| crystal | case | method | remark | energy change on moving the solute from its most stable site in bulk Ru to this site (negative if bound) [eV] |
|---|---|---|---|---|
| C interstitial solute at the 86° (8 $\bar{9}$ 1 5)/(4 $\bar{3}$ $\bar{1}$ $\bar{1}$5) asymmetric GB in hcp-Ru | site ranked 35 of 84 from the most stable by a learned potential, 0.97 solute atoms per nm² | GGA-PBEsol | not checked against measurements | -0.62 |